With r²SCAN, we obtain for the (10-11) surface of Sr3WN3 [P63/m] a work function Φ of 2.58 eV.
With r²SCAN+rVV10, we obtain for wurtz-stannite CdGeLi2S4 a r2SCAN phonon thermal conductivity in the a direction at room temperature from Boltzmann transport theory of 6.16 W/(m K), a r2SCAN lattice thermal conductivity κL in the b direction at room temperature from the phonon Boltzmann equation of 3.31 W/(m K), a κL along c at room temperature (r2SCAN-BTE) of 4.83 W/(m K), a phonon mean free path at 50% cumulative lattice thermal conductivity at room temperature (BTE, r2SCAN) of 110.3 nm, an isotopically pure average lattice thermal conductivity at room temperature (r2SCAN, BTE) of 4.88 W/(m K) and a four-phonon (4ph) share of scattering among the phonons responsible for heat transport at room temperature from the Peierls–Boltzmann equation in r2SCAN of 11.0 %.